DFT results

Q: What does DFT (PBEsol) give for In₄NAs₂Bi in No. 8?
A: The density of states within about 0.4 eV of the Fermi level is 0.208 states/eV per atom.

Task: estimate the r²SCAN+SOC result for Sc₄Pt₃Ga in No. 166.
Answer: density of states within about 0.4 eV of the Fermi level 0.565 states/eV per atom

Q: What does AM05 give for a neutral Cu vacancy (site 1 of 3) in Sr2Cu4InGe3 in P-4m2 (30-atom cell)?
A: The density of states within about 0.4 eV of the Fermi level is 0.463 states/eV per atom.

Q: What does DFT-LDA give for a neutral Ne interstitial in Pd₂SnSe₃ in No. 147 (36 atoms/cell)?
A: The density of states within about 0.4 eV of the Fermi level is 0.484 states/eV per atom.

Task: estimate the DFT-LDA result for Pu₄Bi₃Sb in No. 221.
Answer: density of states within about 0.4 eV of the Fermi level 3.858 states/eV per atom, spin polarisation near the Fermi level 93.54 %, largest spin moment on one atom 4.860 μB and energy of mixing from PuBi and PuSb in the Fm-3m structure 4.902 meV/atom

Task: estimate the AM05 result for Sc₂HfB₆ in No. 191.
Answer: density of states within about 0.4 eV of the Fermi level 0.248 states/eV per atom

Q: What does GAM give for Ca2Pd3Al4Ge in P-4m2?
A: The density of states within about 0.4 eV of the Fermi level is 0.448 states/eV per atom.

Q: What does hybrid DFT (HSE06) give for Au substituting for Zn (site 2 of 3) in CaSc₂Zn₉ in No. 12 (substitution level 1/27)?
A: The density of states within about 0.4 eV of the Fermi level is 0.437 states/eV per atom.

Task: estimate the SOGGA11 result for a neutral N interstitial in Mo₄Pt₃Ag in No. 35 (32 atoms/cell).
Answer: density of states within about 0.4 eV of the Fermi level 0.644 states/eV per atom

Q: What does r²SCAN+SOC give for Zr₂TaVNb₁₂ in No. 44?
A: The density of states within about 0.4 eV of the Fermi level is 1.401 states/eV per atom.

Task: estimate the DFT (r2SCAN) result for Zr substituting for La in LaYPt₂ in No. 38 (substitution level 1/6).
Answer: density of states within about 0.4 eV of the Fermi level 0.662 states/eV per atom

Q: What does DFT (r2SCAN) give for Zr2Nb in P4/nmm?
A: The density of states within about 0.4 eV of the Fermi level is 1.371 states/eV per atom.